Crystal; Space group; Case; Functional; Remark; Result
RhPdCuAl intermetallic; F-43m, No. 216; +3% biaxial strain in the (111) plane, other dimensions held; WC; -; computed energy gap 0.00 eV
GaAlSb2O8; P2, No. 3; -0.5% biaxial strain in the (001) plane; HSE06+BSE; -; 589 nm refractive index with excitonic contributions included 2.029
calcium lanthanum yttrium selenide Ca4LaYSe6; C2/m, No. 12; -; PET-OMAD-S (machine-learned potential); -; formation energy from the elements -1.96 eV atom⁻¹
AgK2I2Br; Immm, No. 71; on the lattice of K2NaI2Br; DFT-r2SCAN; -; computed minimum direct band gap 2.790 eV
CuRh2Zn intermetallic; I-4m2, No. 119; -; SevenNet-0 (machine-learned potential); -; bulk modulus K 204 GPa
CdAl3N; Pm-3m; -; LDA (VWN); -; computed energy gap 0.00 eV
Cu2SiSTeSe; P21, No. 4; -; PET-MAD-S 1.6 (machine-learned potential); without LO-TO splitting; ω_max(Γ) 417 1/cm
Ba5Ca intermetallic; P4/mmm, No. 123; -; DFT-PBEsol; -; density of states within about 0.4 eV of the Fermi energy 1.467 states/eV per atom
K4PtP2S8; P-1; -; DFT-HSE06; -; computed minimum direct band gap 3.288 eV
TaPt intermetallic; P4/nmm, No. 129; -; PET-OMat-S (machine-learned potential); -; "isotropic shear modulus μ (Hill approximation) 81.52 GPa; Young's modulus (Voigt–Reuss–Hill average) 218.3 GPa; structural energy difference relative to the P4/mmm form 25.98 meV per atom; Hill-averaged Poisson ratio 0.339"
Pb3Hg5S6Se2; P3m1; -; r²SCAN+rVV10+SOC; doubtful: the gap is so narrow that the bands may be crossed or inverted; computed energy gap 0.06 eV
Cs4AuCuAs2; C2/m; +0.75% uniaxial strain along [100]; DFT-r2SCAN; doubtful; static dielectric constant 12.3